{"compound": "TaNiGa", "space_group": "P-62m", "method": "LDA", "density of states within about 0.2 eV of the Fermi level [states/eV per atom]": 0.473}
{"compound": "KIF2", "space_group": "P6_3/mmc, No. 194", "method": "PBEsol", "lowest optical phonon at the zone centre (negative if imaginary) [cm⁻¹]": -31.40}
{"compound": "Cd3MgSe2Te2", "space_group": "P3m1, No. 156", "method": "PET-OMat-S (machine-learned potential)", "volume [Å³ per atom]": 32.6}
{"compound": "Ga3AlBP5", "space_group": "Imm2, No. 44", "method": "GFN1-xTB (tight binding)", "remark": "without LO-TO splitting", "top optical phonon [cm⁻¹]": 576}
{"compound": "In5PAs2Sb2", "space_group": "C2/m", "method": "LDA", "remark": "doubtful: it includes the strain energy of another functional's geometry", "energy of formation [eV per atom]": -0.02}
{"compound": "GeAs", "space_group": "I4mm, No. 107", "method": "LDA", "volume [Å³ per atom]": 19.7}
{"compound": "rubidium barium tantalum oxide (RbBa2TaO5)", "space_group": "Immm, No. 71", "system": "ε_biax = +1.6% in the (010) plane", "method": "HSE06", "calculated band gap [eV]": 4.62}
{"compound": "scandium tin sulfide (Sc2SnS)", "space_group": "R-3m, No. 166", "method": "MS-B86bl", "remark": "doubtful: it includes the strain energy of another functional's geometry", "energy of formation [eV per atom]": -1.22}
{"compound": "barium tin tungsten oxide (BaSnWO6)", "space_group": "P312, No. 149", "method": "r2SCAN+D3(BJ)-ATM", "lowest optical phonon at the zone centre (negative if imaginary) [cm⁻¹]": 80.84, "mean electronic relative permittivity": 3.791, "long-wavelength refractive index (mean over directions)": 1.947, "birefringence (extraordinary less ordinary index)": -0.240}
{"compound": "intermetallic TiAu2Cu", "space_group": "P4mm, No. 99", "method": "r²SCAN", "density [g/cm³]": 13.22, "mean distance to the nearest neighbour [Å]": 2.692, "lattice constant a [Å]": 3.265, "lattice constant c [Å]": 5.955, "mean distance from the Ti site to its 12 nearest neighbours [Å]": 2.863}
{"compound": "copper bismuth zirconium sulfide (CuBiZrS4)", "space_group": "Imma, No. 74", "system": "at 2 GPa", "method": "PBEsol", "lowest optical phonon at the zone centre (negative if imaginary) [cm⁻¹]": 36.97}
{"compound": "tantalum tungsten vanadium sulfide (Ta2WVS8)", "space_group": "Pmm2, No. 25", "method": "HSE06+D3(BJ)", "density of states within about 0.4 eV of the Fermi level [states/eV per atom]": 0.169, "spin polarisation near the Fermi level [%]": 0.94, "largest spin moment on one atom [μB]": 1.419}
{"compound": "AlB2-type BaGa2", "space_group": "P6/mmm", "method": "rev-vdW-DF2", "volume [Å³ per atom]": 28.5}
{"compound": "calcium zinc telluride (CaZn3Te4)", "space_group": "Pm, No. 6", "method": "r²SCAN", "remark": "without LO-TO splitting", "top optical phonon [cm⁻¹]": 227}
{"compound": "Ag4C2SO5", "space_group": "Pm", "method": "r²SCAN", "density [g/cm³]": 5.647, "mean distance to the nearest neighbour [Å]": 1.650, "lattice constant a [Å]": 3.374, "lattice constant b [Å]": 9.666, "lattice constant c [Å]": 5.131, "β of the conventional cell [°]": 94.27}
{"compound": "Nb5Mo", "space_group": "Cmmm", "system": "-1.2% uniaxial strain along [010]", "method": "r²SCAN", "volume [Å³ per atom]": 17.6}
{"compound": "intermetallic SrPdCuZn", "space_group": "R3m, No. 160", "method": "r2SCAN+D3(BJ)-ATM", "volume [Å³ per atom]": 21.1}
{"compound": "sodium gallium silicide (NaGaSi)", "space_group": "P4/nmm, No. 129", "method": "PBEsol", "density [g/cm³]": 3.257, "mean distance to the nearest neighbour [Å]": 2.748, "lattice constant a [Å]": 4.115, "lattice constant c [Å]": 7.274, "mean distance from the Ga site to its 4 nearest neighbours [Å]": 2.570}
{"compound": "barium lanthanum niobium oxide (Ba2LaNbO6)", "space_group": "C2/m, No. 12", "method": "WC", "calculated smallest direct gap [eV]": 3.258}
{"compound": "intermetallic PtFe2Ni", "space_group": "R-3m, No. 166", "method": "MACE-MPA-0 (machine-learned potential)", "elastic constant C44 [GPa]": 61.66, "Poisson's ratio (Hill average)": 0.337, "longitudinal speed of sound in a polycrystal [km/s]": 4.955, "transverse speed of sound in a polycrystal [km/s]": 2.455, "elastic Debye temperature [K]": 348.3}
{"compound": "magnesium cadmium zinc selenide (MgCd2Zn3Se6)", "space_group": "Cm, No. 8", "method": "HSE06", "volume [Å³ per atom]": 25.6}
{"compound": "KHI2", "space_group": "I4/mcm, No. 140", "method": "PBEsol", "volume [Å³ per atom]": 33.6}
{"compound": "niobium arsenide (NbAs2)", "space_group": "C2/m, No. 12", "method": "PET-OMat-S (machine-learned potential)", "lowest optical phonon at the zone centre (negative if imaginary) [cm⁻¹]": 122.2}
{"compound": "intermetallic NiAu2Zn", "space_group": "P4mm, No. 99", "method": "PBEsol", "energy of formation [eV per atom]": -0.11}